Calculated properties

According to r²SCAN+D3(BJ), MoWS₃Se (Pmn2₁) has a calculated smallest direct gap of 1.647 eV.

At the r²SCAN+D3(BJ)-ATM level, the AlCd₂AgSe₄ (100) surface (I4̄2m) (15.0 Å thin film) shows a calculated smallest direct gap of 1.356 eV.

According to rSCAN, the RhNaS₂ (112̄0) surface (P3̄m1) (7.2 Å thin film) has a calculated smallest direct gap of 0.525 eV.

According to GGA-PBEsol, Rb2MgCl2Br2 (I4/mmm) has a calculated smallest direct gap of 4.402 eV.